SrMnP2O7 (strontium manganese pyrophosphate) (No. 14), at 300 K by r²SCAN+U => frequency below which heat is carried (50%) 52 cm-1, frequency below which heat is carried (90%) 135 cm-1
Ba3Ca3As4P2 (No. 189), at 300 K by r²SCAN+rVV10 => frequency below which heat is carried (50%) 37 cm-1, frequency below which heat is carried (90%) 83 cm-1
ordered inverse spinel magnesium orthotitanate, at 300 K by r²SCAN => frequency below which heat is carried (50%) 79 cm-1, frequency below which heat is carried (90%) 147 cm-1
CuAuS (No. 63), at 300 K by r²SCAN => frequency below which heat is carried (50%) 33 cm-1, frequency below which heat is carried (90%) 143 cm-1
PbB4O7 (Pmn21), at 600 K by r²SCAN => frequency below which heat is carried (50%) 194 cm-1, frequency below which heat is carried (90%) 604 cm-1
CdBeSe2 (No. 122), at 300 K by r²SCAN => frequency below which heat is carried (50%) 33 cm-1, frequency below which heat is carried (90%) 103 cm-1
Ba2ZnWO6 (Fm-3m), at 600 K by r²SCAN => frequency below which heat is carried (50%) 79 cm-1, frequency below which heat is carried (90%) 392 cm-1
Al2SbTe4 (No. 126), at 300 K by r²SCAN+rVV10 => frequency below which heat is carried (50%) 23 cm-1, frequency below which heat is carried (90%) 98 cm-1
MgFeSiO4 (No. 62), at 300 K by r²SCAN+U => frequency below which heat is carried (50%) 76 cm-1, frequency below which heat is carried (90%) 210 cm-1
SrMgP3O2N5 (No. 14), at 600 K by r²SCAN => frequency below which heat is carried (50%) 60 cm-1, frequency below which heat is carried (90%) 412 cm-1
SrNiP2O7 (P21/c), at 600 K by r²SCAN+U => frequency below which heat is carried (50%) 58 cm-1, frequency below which heat is carried (90%) 172 cm-1
AgCuHgSnS4 (No. 82), at 300 K by r²SCAN => frequency below which heat is carried (50%) 22 cm-1, frequency below which heat is carried (90%) 92 cm-1